When the (110) surface of Cu8Al (space group I4/mmm) (10.8 Å film) is calculated with DFT-PBEsol (remark: doubtful), the near-Fermi-level density of states (DOS, window half-width ≈ 0.2 eV) is 0.394 states/eV per atom.
We ran hybrid DFT (HSE06) on rhombohedral InAl3P3Sb (space group No. 160) and found that its formation enthalpy is -0.46 eV atom⁻¹.
When a (001)-oriented monoclinic Ti2Se surface (space group No. 12) (9.1 Å thick) is calculated with hybrid DFT (HSE06), the near-Fermi-level density of states (DOS, window half-width ≈ 0.2 eV) is 0.450 states/eV per atom.
We ran vdW-DF-C09 on Nb-site Mn in orthorhombic NbVO5 (space group No. 62) (1/4 substitution) and found that its calculated maximum bandgap in the neighbourhood of the Fermi energy is 0.542 eV and its calculated E_LUMO − E_HOMO is 0.000 eV.
We ran DFT-PBEsol on CsCl-type NiMn and found that its near-Fermi-level density of states (DOS, window half-width ≈ 0.4 eV) is 0.801 states/eV per atom, its DOS spin polarization near EF is -41.11 % and its largest atomic spin magnetic moment is 3.430 Bohr magnetons.
We ran DFT (r2SCAN) on W-site Re in tetragonal TiNbWAl5 (space group No. 123) (1/4 substitution) and found that its energy of substitution is 0.11 eV.
We ran rev-vdW-DF2 on a neutral La monovacancy in tetragonal La2Ni3IrSn4 (space group No. 115) (pure-element reservoirs, 30-atom supercell) (remark: doubtful: it includes the strain energy of another functional's geometry) and found that its defect formation enthalpy ΔHf is 3.85 eV.
We ran HSE03 on a (110)-oriented tetragonal Si2C surface (space group No. 141) (5.7 Å thick) and found that its calculated energy gap is 0.00 eV.